First-principles data

AgCu5I6 (P3m1, No. 156) / r2SCAN+rVV10 / magnetic moment: 0.00 μB/atom
BeGeF4 (P2_1, No. 4) / r2SCAN+rVV10 / magnetic moment: 0.00 μB/atom